Computed values

Formula & Space group & System & Method & Result \\
\hline
ZrTiSe4 & P2/m & - & r2SCAN+D3(BJ)-ATM & density of states within about 0.4 eV of the Fermi level 0.179 states/eV per atom \\
AgAuPd$_{2}$Zn & Cmcm, no. 63 & - & r2SCAN+SOC & density of states within about 0.4 eV of the Fermi level 0.254 states/eV per atom; energy of mixing from Pd2Au2Zn and Pd2Ag2Zn in the I4/mmm structure -20.26 meV/atom \\
Ge$_{4}$La$_{2}$Pd$_{3}$Ti & C222, no. 21 & - & r2SCAN+SOC & density of states within about 0.4 eV of the Fermi level 0.456 states/eV per atom \\
Ag$_{6}$BaP$_{2}$ & P4/mmm, no. 123 & - & r²SCAN & density of states within about 0.4 eV of the Fermi level 0.229 states/eV per atom \\
niobium gallium carbide MAX phase & P6$_{3}$/mmc, no. 194 & - & optB88-vdW & density of states within about 0.4 eV of the Fermi level 0.420 states/eV per atom \\
IrLa$_{8}$Pt$_{2}$Ru & P2/m, no. 10 & - & r2SCAN+SOC & density of states within about 0.4 eV of the Fermi level 0.915 states/eV per atom \\
Cu$_{2}$SeTe & I$\bar{4}$2d, no. 122 & - & GGA-PBEsol & density of states within about 0.4 eV of the Fermi level 0.689 states/eV per atom \\
Ti2ZnN & P63/mmc & Bi substituting for Ti, 6.25% Bi & r²SCAN & density of states within about 0.4 eV of the Fermi level 0.448 states/eV per atom \\
B$_{4}$La$_{3}$ & Immm, no. 71 & neutral vacancy on the B sublattice (site 1 of 2), 35-atom simulation cell & GGA-PBEsol & density of states within about 0.4 eV of the Fermi level 0.695 states/eV per atom \\
K$_{2}$O$_{6}$TaZr & Fm$\bar{3}$m, no. 225 & neutral vacancy on the K sublattice, 30-atom simulation cell & MVS & density of states within about 0.4 eV of the Fermi level 0.560 states/eV per atom \\
Si$_{3}$Y$_{4}$Zr & P$\bar{3}$1m, no. 162 & - & GGA-PBEsol & density of states within about 0.4 eV of the Fermi level 0.781 states/eV per atom \\
AsBa$_{2}$P$_{3}$Sb$_{2}$ & P1, no. 1 & - & GGA-PBEsol & density of states within about 0.4 eV of the Fermi level 0.159 states/eV per atom; energy of mixing from BaSbAs2 and BaSbP2 in the C2/m structure 6.452 meV/atom \\